## Na2PdTeS [Cm], element: Na
GIPAW in r2SCAN-L, on the structure from rev-vdW-DF2 results
mean shift of ²³Na: 20.8 ppm
largest span of ²³Na's shielding: 31.6 ppm